DFT results

formula & space group & system & functional & remark & result \\
\hline
Pb3CdS4 & Imm2 & (100) surface, 4.1 Å film & HSE06 hybrid DFT & - & surface formation energy 0.1 J/m2 \\
Co$_4$PdNi & P3m1 & (11-20) slab, 6.3 Å thick layer & HSE06 hybrid DFT & doubtful: it includes the strain energy of another functional's geometry & surface formation energy 1.6 J/m2 \\
Mn2Al & I4/mmm & Co substituting for Mn, 1 in 18 & HSE06 hybrid DFT & - & substitutional energy -1.2 eV \\
Sr$_3$Ag$_2$Fe$_2$O$_5$S$_2$ & I4/mmm & - & r2SCAN meta-GGA & not the ground state & a 3.957 Å; lattice constant c 27.66 Å \\
Ta$_4$Ga$_2$C & Pbam & (100) slab, 10.8 Å thick layer & GAM & doubtful: it includes the strain energy of another functional's geometry & surface formation energy 2.8 J/m2 \\
VCoNi$_2$Si$_5$ & Imm2 & - & GGA-PBEsol & - & calculated energy gap 0.0 eV \\
Zr$_3$SnO$_8$ & P-43m & indium incorporated on the zirconium sublattice, 1 of 12 replaced & r2SCAN+D3(BJ) & - & net μ$_{spin}$ per cell 0.990 μB; largest local magnetic moment (spin contribution) 0.046 μB \\
LaNiCuGa & R3m & (11-20) slab, 8.4 Å thick layer & GGA-PBEsol & - & electron work function 3.8 eV \\
Sc$_2$HfPt$_9$ & P4/mmm & neutral vacancy on the platinum sublattice (site 4 of 4), simulation box of 24 atoms & GGA-PBEsol & - & electronic density of states near the Fermi level (within about 0.4 eV) 0.496 states/eV per atom \\
1T-HfTe$_2$ & P-3m1 & - & DFT-LDA & - & electronic density of states near the Fermi level (within about 0.4 eV) 0.301 states/eV per atom \\
Fe5Si3 & P63/mcm & Pt substituting for Fe (15-fold site), 1 in 20 & r2SCAN+rVV10 & - & substitutional energy -0.9 eV \\
Ca$_2$Au$_2$Zn & P4/mbm & (100) slab, 7.3 Å thick layer & PBEsol+D3 & doubtful & electronic density of states near the Fermi level (within about 0.2 eV) 0.631 states/eV per atom \\
Ge$_5$Si & P2$_1$/m & - & WC & doubtful: it includes the strain energy of another functional's geometry & formation energy per atom 0.0 eV per atom \\
Al$_2$BP$_2$As & I-4m2 & - & r2SCAN meta-GGA & - & a 3.654 Å; lattice constant c 16.24 Å; calculated density 3.087 g/cc; average distance from each atom to its closest neighbor 2.236 Å; shortest interatomic distance 2.121 Å \\
Mg$_2$Sc$_2$Cu & I4/mmm & neutral magnesium interstitial, simulation box of 25 atoms & GGA-PBEsol & doubtful: the average over energy may be far from the value at the Fermi level itself, and can even change the other way & electronic density of states near the Fermi level (within about 0.4 eV) 0.863 states/eV per atom \\
Pt$_3$Cu$_4$ & R3m & - & r2SCAN meta-GGA & - & a 2.695 Å; lattice constant c 44.65 Å; calculated density 14.88 g/cc; average distance from each atom to its closest neighbor 2.576 Å; shortest interatomic distance 2.500 Å \\
InGa2Sb3 & C2221 & (110) surface, 12.0 Å film & GGA-PBEsol & - & electronic density of states near the Fermi level (within about 0.2 eV) 0.416 states/eV per atom \\
Ti$_2$Rh & I4/mmm & (110) slab, 6.4 Å thick layer & vdW-DF-cx & - & electron work function 3.8 eV \\
ordered Si$_{0.75}$Ge$_{0.25}$SSe & P1 & - & SevenNet-l3i5+D3(BJ) (machine-learned potential) & - & V/N 24 Å3/atom \\
Ti$_3$Se$_4$ & C2/m & (110) slab, 16.6 Å thick layer & HSE06 hybrid DFT & - & electron work function 4.6 eV \\
elpasolite Rb$_2$KNiF$_6$ & - & neutral rubidium on the potassium site, simulation box of 40 atoms & r2SCAN meta-GGA & - & average nearest-neighbor outward relaxation at the defect site 0.089 Å; maximum atomic displacement in the host lattice 0.089 Å \\
W3GeSi5 & Fmm2 & neutral W vacancy (next to 1 Ge and 9 Si), 27-atom cell & GGA-PBEsol & - & electronic density of states near the Fermi level (within about 0.4 eV) 0.176 states/eV per atom \\
Ac2S2Te & P-3m1 & (11-20) surface, 9.7 Å film & r2SCAN+D4 & - & ionisation energy 4.5 eV \\
Yb3GdCu8 & P-4m2 & - & TM & 4f moments left out & net magnetization 0.6 μB/atom \\
Cd$_4$Zn$_3$S$_6$Se & R3m & neutral vacancy on the cadmium sublattice (site 2 of 4), simulation box of 42 atoms & GGA-PBEsol & doubtful & net μ$_{spin}$ per cell 0.491 μB; largest local magnetic moment (spin contribution) 0.086 μB \\
In$_3$P$_2$Sb & Pmm2 & - & r2SCAN+D4 & doubtful: it includes the strain energy of another functional's geometry & formation energy per atom -0.3 eV per atom \\
Y$_2$AuCuSi$_2$ & P-6m2 & nickel incorporated on the copper sublattice, 1 of 4 replaced & HSE06 hybrid DFT & - & electronic density of states near the Fermi level (within about 0.4 eV) 0.221 states/eV per atom \\
BiSb$_3$Se$_6$ & P2$_1$/m & (100) slab, 11.4 Å thick layer & HISS+SOC & - & ionisation energy 5.7 eV \\
RuCu$_5$ & C2/m & - & HSE06 hybrid DFT & - & electronic density of states near the Fermi level (within about 0.2 eV) 0.284 states/eV per atom \\
In$_5$GaTeSe$_5$ & P3m1 & - & HSE06+D3(BJ) & - & calculated widest gap in the density of states around E$_F$ 0.895 eV; calculated E$_{LUMO}$ − E$_{HOMO}$ 0.895 eV \\
Ag$_5$Al$_2$ & I4/mmm & (110) slab, 10.8 Å thick layer & r2SCAN+D3(BJ)-ATM & - & surface formation energy 1.2 J/m2 \\
Ti$_4$WCo$_3$ & P4/mmm & - & HSE06 hybrid DFT & - & calculated energy gap 0.0 eV \\